gaseous B(NH3)⁻, singlet, in loosely held pieces, anion of: ammineboron
functional: ωB97X-D3(BJ)
B–N interatomic distance: 1.282 Å

second intermediate in the aqueous cleavage of the B-N bond of B(OH)2-NHB(NH2)2 (a cluster model of boron nitride) by water, 3 further explicit waters, in pure water, associative path; at this point: adduct
functional: B3LYP-D4/C-PCM
B–N distance to the leaving group: 1.637 Å